First-principles data

| formula | symmetry | method | result |
|---|---|---|---|
| UBC | Cmcm | r2SCAN | density 11.88 g/cm³; energy above competing phases -40 meV/atom; cohesive energy 6.94 eV/atom; states at Fermi level 0.54 per eV per atom |
| PtSnTe | Pbca | r2SCAN | energy of formation -0.57 eV per atom |